Computed values

* NH3 on CO-precovered Ir(111) (7.8 CO/nm²), supercell area of 1.03 nm²: rev-vdW-DF2 Bader charge on the adsorbate (net) 0.23 e, ΔΦ_ads -0.43 eV, maximum harmonic vibrational wavenumber of the adsorbate 3440 cm⁻¹
* (CH3)3CNH2 on NH-precovered Ru(0001) (7.9 NH/nm²), supercell area of 1.02 nm²: rev-vdW-DF2 (remark: the layer rearranges into a higher form than its reference, and a lower one may exist) Bader charge on the adsorbate (net) 0.07 e, ΔΦ_ads -0.39 eV, maximum harmonic vibrational wavenumber of the adsorbate 3364 cm⁻¹